* orthorhombic B4BiAsSb2 in Amm2, biaxial ε_∥ = +0.8%, (001) plane: B3PW91 absorption edge at α = 10 μm⁻¹ 3.519 eV, reflectance at 589 nm 29.33 %, optical constant n at 589 nm 3.362, imaginary part of the refractive index at 589 nm 0.033, optical constant n at 193 nm 2.726, imaginary part of the refractive index at 193 nm 3.519
* trigonal PbCa2Cl6 in P-31m, P-31m-type order, 33% pairs of dissimilar atoms: r2SCAN (remark: doubtful: it includes the strain energy of another functional's geometry) energy relative to the P-31m ordering with 67% unlike pairs 3.844 meV atom⁻¹
* Sr2CaSe3 in Cmcm, +2.25% shear strain between [001] and [010]: HSE06 computed minimum direct band gap 2.747 eV, hole effective mass (harmonic mean over directions) 0.387 m₀, strain energy E_s 1.019 meV atom⁻¹, shear stress τ 0.493 GPa
* tetragonal Mn3Nb2Ta in I4/mmm, I4/mmm-type order, 67% pairs of dissimilar atoms: MS-PBEl computed bandgap 0.0 eV
* tetragonal FeMnSe2 in P-4m2, uniaxially strained by -1.5% along [001]: rev-vdW-DF2 density of electronic states g(E) within roughly 0.2 eV on either side of the Fermi level 0.885 states/eV per atom, average band velocity magnitude at E_F 2.327 10⁵ m/s, near-E_F spin polarization 4.90 %, maximum local spin moment 1.587 Bohr magnetons, strain energy E_s 0.563 meV atom⁻¹, uniaxial stress (tension positive) -0.635 GPa
* hexagonal Fe3CeB2 in P6/mmm: PET-OMat-S (machine-learned potential) (remark: without LO-TO splitting) highest-frequency Γ mode without LO–TO splitting 612 cm-1
* monoclinic Be4NaAs2P in C2/m: HSE06 V/N 15 Å³/atom
* orthorhombic Bi3Ca8PO2 in Amm2: r2SCAN V/N 26 Å³/atom